CaCuP2O7 (P21/c) was studied in DFT-PBEsol, where its ε∞ equals 3.64.

Within DFT (r2SCAN), low-BaO5Si2 is found to have an ε∞ of 2.63.

zircon (O4SiZr) (structure relaxed at the r²SCAN level) was studied in r2SCAN with independent particles and HSE06's gap, where its ε∞ equals 3.57. When it is measured, the electronic permittivity is 3.84 (zircon, above 10^12 Hz).

Within BLYP, zinc-blende BP is found to have an ε∞ of 8.81. In experiments on it, the electronic permittivity is 8.2 (zinc-blende).